MACE-MPA-0 (machine-learned potential) run on ordered Ga₀.₅Al₁.₅O₃ in R3̄, R-3 order with 50% unlike pairs finished: energy relative to the R3 order = 3.215 meV/atom
rSCAN run on ordered In₀.₅Ga₁.₅O₃ in R32 (remark: doubtful: it includes the strain energy of another functional's geometry) finished: energy relative to the R3 order = 26.38 meV/atom